DFT results

Within r²SCAN, Hf8C3N2 (space group C2/m) is found to have a density of 12.86 g/cm³, an energy above competing phases of 19 meV/atom, a cohesive energy of 7.56 eV/atom and a states at Fermi level of 0.37 per eV per atom. the cesium manganese telluride Cs₂MnTe₂ (space group No. 72) was studied in Boltzmann equation in r²SCAN, where its share of the lattice thermal conductivity that is tunnelling between modes at 300 K by the Boltzmann equation in r2SCAN equals 11.80 % and its mean width of the phonons, as a share of their frequency, at 300 K by the Boltzmann equation in r2SCAN equals 3.25 %. Within HSEsol, the indium gallium antimonide In₃GaSb₄ (space group No. 215) (remark: without LO-TO splitting) is found to have a top optical phonon of 204 cm⁻¹. Within linear response in r²SCAN, ZrMo2B2 (space group P4/mbm) (spin-orbit: if heavy) is found to have an electron-phonon coupling λ of 0.311.